Simulation summary

silyl-transfer reaction TaI5 + SiHCl3 → Ta(SiCl3)I4 + HI in the gas phase
functional: ωB97X-D3(BJ)
remark: an atom bridges the metal and another atom in the product
ΔS of reaction at 1 bar and 298 K: -19.8 J/(mol K)
reaction zero-point energy change ΔE_ZPE: -8.0 kJ/mol